First-principles data

CaAl2O4 [Cmcm]; r2SCAN meta-GGA; calculated dE_g/d ln V -8.66 eV; bandgap shift per unit pressure 43.6 meV per GPa; calculated volume deformation potential of the minimum direct band gap -8.66 eV
monoclinic Ga2O3; r2SCAN meta-GGA; calculated dE_g/d ln V -8.12 eV; bandgap shift per unit pressure 44.8 meV per GPa; calculated volume deformation potential of the minimum direct band gap -8.30 eV
Mg3NF3 [Pm-3m]; r2SCAN meta-GGA; calculated dE_g/d ln V -6.57 eV; bandgap shift per unit pressure 55.0 meV per GPa; calculated volume deformation potential of the minimum direct band gap -6.57 eV
MgGa2SnN4 [Pmn21]; r2SCAN meta-GGA; calculated dE_g/d ln V -5.31 eV; bandgap shift per unit pressure 32.8 meV per GPa; calculated volume deformation potential of the minimum direct band gap -5.31 eV
Au8(AsO4)7(PO4) [C2]; r2SCAN meta-GGA; calculated dE_g/d ln V -1.20 eV; bandgap shift per unit pressure 57.1 meV per GPa